Calculated properties

Sc2Y6CN (P4/mmm)
functional: DFT (r2SCAN)
V/N: 24.6 Å^3/atom

SnCdTe2 (P4/mmm)
functional: DFT-LDA
V/N: 28.5 Å^3/atom

Ta2Li2SeTe3 (P3m1), under 4 GPa
functional: SCAN
remark: doubtful: the cell isn't fully relaxed
V/N: 20.0 Å^3/atom

PtLaSbO6 (P-31c)
functional: hybrid DFT (HSE06)
V/N: 13.8 Å^3/atom